Simulation summary

Al6(C3H8N6)F20·2H2O [No. 42] | r2SCAN+rVV10 | density ρ 2.57 g/cc | cohesive energy 4.84 eV/atom
Be2PN3 [No. 36] | DFT (r2SCAN) | density ρ 3.23 g/cc | decomposition energy (negative if stable) -164 meV atom⁻¹ | cohesive energy 5.39 eV/atom
TlSbO2 [No. 9] | DFT (r2SCAN) | density ρ 6.95 g/cc | decomposition energy (negative if stable) 32 meV atom⁻¹ | cohesive energy 3.75 eV/atom
Bi3PTe2Br2 [No. 160] | rev-vdW-DF2 | density ρ 6.92 g/cc
HgZn3Sb8 [P21] | DFT (r2SCAN) | density ρ 5.89 g/cc | decomposition energy (negative if stable) 25 meV atom⁻¹ | cohesive energy 2.15 eV/atom
Ag2ZnIn2S5 [No. 8] | DFT (r2SCAN) | density ρ 4.75 g/cc | decomposition energy (negative if stable) 21 meV atom⁻¹ | cohesive energy 3.31 eV/atom
CsKAs [No. 127] | r2SCAN+rVV10 | density ρ 3.18 g/cc | decomposition energy (negative if stable) 103 meV atom⁻¹ | cohesive energy 2.02 eV/atom | total DOS at the Fermi energy 0.44 per eV per atom
TlCr3V2S8 [No. 8] | DFT (r2SCAN) | density ρ 4.60 g/cc | decomposition energy (negative if stable) -1 meV atom⁻¹ | cohesive energy 4.32 eV/atom
Sr3Cd3Sb4 [No. 220] | DFT (r2SCAN) | density ρ 6.02 g/cc | decomposition energy (negative if stable) 120 meV atom⁻¹ | cohesive energy 2.60 eV/atom
Sc3AgN [Pm-3m] | DFT (r2SCAN) | density ρ 4.93 g/cc | decomposition energy (negative if stable) 26 meV atom⁻¹ | cohesive energy 4.95 eV/atom | total DOS at the Fermi energy 0.70 per eV per atom
Tl2BaSnTe4 [No. 114] | r2SCAN+rVV10 | density ρ 6.90 g/cc | decomposition energy (negative if stable) -3 meV atom⁻¹ | cohesive energy 3.32 eV/atom
Tl3InTe4 [No. 121] | r2SCAN+rVV10 | density ρ 7.81 g/cc | decomposition energy (negative if stable) 8 meV atom⁻¹ | cohesive energy 2.83 eV/atom
Ni2(PO4)F [No. 14] | r2SCAN+U | density ρ 4.46 g/cc
CsHo2Te3 [R3m] | DFT (r2SCAN) | density ρ 6.63 g/cc | decomposition energy (negative if stable) 19 meV atom⁻¹ | total DOS at the Fermi energy 0.27 per eV per atom
Na3Zr4Se7 [No. 12] | DFT (r2SCAN) | density ρ 5.34 g/cc | decomposition energy (negative if stable) 77 meV atom⁻¹ | cohesive energy 4.59 eV/atom | total DOS at the Fermi energy 0.38 per eV per atom
RbAsOF2 [No. 19] | DFT (r2SCAN) | density ρ 4.02 g/cc | decomposition energy (negative if stable) 3 meV atom⁻¹ | cohesive energy 3.88 eV/atom
CuAuTe [No. 62] | DFT (r2SCAN) | density ρ 10.29 g/cc | decomposition energy (negative if stable) 121 meV atom⁻¹ | cohesive energy 3.16 eV/atom | total DOS at the Fermi energy 0.13 per eV per atom
BaAl2Si2O8 [P21/c] | DFT (r2SCAN) | density ρ 3.33 g/cc | decomposition energy (negative if stable) -51 meV atom⁻¹ | cohesive energy 6.45 eV/atom; vs measured: density = 3.34 g/cm³ (paracelsian, 298 K, X-ray diffraction)
Nb2WTe3S6 [No. 26] | vdW-DF3-opt2 | density ρ 5.81 g/cc | decomposition energy (negative if stable) 75 meV atom⁻¹ | total DOS at the Fermi energy 0.67 per eV per atom
ilmenite magnesium metastannate | DFT (r2SCAN) | density ρ 5.62 g/cc | decomposition energy (negative if stable) 9 meV atom⁻¹ | cohesive energy 5.01 eV/atom
Mo5Si2As [No. 140] | DFT (r2SCAN) | density ρ 8.71 g/cc | cohesive energy 5.25 eV/atom | total DOS at the Fermi energy 0.768 per eV per atom
Hg2WO4 (mercury(I) tungstate) [No. 15] | r2SCAN+U | density ρ 9.40 g/cc | decomposition energy (negative if stable) -28 meV atom⁻¹
Zn6Sn5Sb12 [No. 217] | DFT (r2SCAN) | density ρ 5.05 g/cc | decomposition energy (negative if stable) 121 meV atom⁻¹ | cohesive energy 2.41 eV/atom
NiO2 [Fd-3m] | r2SCAN+U | density ρ 5.02 g/cc | decomposition energy (negative if stable) 150 meV atom⁻¹